Crystal & Symmetry & Method & Result \\
\hline
EuEr2S4 & Pnma & r²SCAN & ΔHf -2.46 eV per atom \\
triclinic C15H19IN2O4S2 & P1 & r²SCAN+rVV10 & NN H–N separation 1.03 Å; NN C–H separation 1.08 Å; NN C–O separation 1.21 Å; NN C–N separation 1.33 Å; first-neighbor distance r(C–C) 1.36 Å; NN O–S separation 1.44 Å \\
trigonal B2 Ge1 La3 Rh9 & P-3m1 & r²SCAN & average interband dielectric loss factor ε″ over the 800–2500 nm band 15 \\
Sr3Pd2Sb3 & Cmcm & r²SCAN+rVV10 & elastic shear modulus 35.4 GPa; Young's modulus 88.7 GPa; Poisson's ratio 0.25; density ρ 6.53 g/cm^3; incompressibility K 59.4 GPa; universal anisotropy index A^U 0.03 \\
tetragonal ordered HgSe0.5S0.5 & P-4m2 & r²SCAN+rVV10 & real part of the relative permittivity at 633 nm 9.1; ε″(633 nm) 4.5 \\
monoclinic C10H12N6O2 & P2_1/c & r²SCAN+rVV10 shifted to the HSE06 gap & direct absorption onset at α = 1 μm⁻¹ 4.76 eV; calculated onset–gap separation (E_onset − E_gap) 0.41 eV; direct absorption onset at α = 10 μm⁻¹ 4.79 eV; optical absorption coefficient for vertical transitions at a wavelength of 589 nm 0.00 per μm; limiting efficiency of a 0.5-micrometre-thick solar cell based on the direct absorption spectrum 0.0 % \\
Rb2GeTeO6 & R3 & HSE06 & calculated bandgap energy 4.58 eV \\
Na3FeO3 & P21/c & HSE06 & calculated lowest direct bandgap 3.85 eV \\